Computed values

- RbOs2O6 (Fd-3m): MACE-MPA-0 (machine-learned potential) E_f -1.37 eV atom⁻¹
- In₂ZnSe₄ (Aem2): SCAN (remark: doubtful: it includes the strain energy of another functional's geometry) E_f -0.68 eV atom⁻¹
- Zr₃Hf₂SiCN₃ (Imm2): PET-MAD-S 1.6 (machine-learned potential) E_f -1.38 eV atom⁻¹
- TiWS₃Se (P3m1): DFT-PBE (remark: doubtful: it includes the strain energy of another functional's geometry) E_f -0.85 eV atom⁻¹
- In2TeS (Ima2): DFT-PBEsol (remark: doubtful: it includes the strain energy of another functional's geometry) E_f -0.31 eV atom⁻¹
- KAgGeS3 (P21): DFT-PBEsol (remark: doubtful: it includes the strain energy of another functional's geometry) E_f -0.57 eV atom⁻¹
- Mg₃SeTe₂ (P3m1): r²SCAN+D3(BJ) E_f -1.15 eV atom⁻¹
- BaAl2HfO6 (R32): DFT-PBEsol E_f -2.99 eV atom⁻¹
- BiSbTe₃ (C2/m): PBE+D3(BJ) E_f -0.13 eV atom⁻¹
- InAuBr₄ (P3m1): r²SCAN+D4 (remark: doubtful: it includes the strain energy of another functional's geometry) E_f -0.54 eV atom⁻¹
- MnSc₂SiN₄ (P-6m2): PW91 (remark: doubtful: it includes the strain energy of another functional's geometry) E_f -0.78 eV atom⁻¹
- CdHg₄Te₅ (Imm2): vdW-DF-cx E_f -0.13 eV atom⁻¹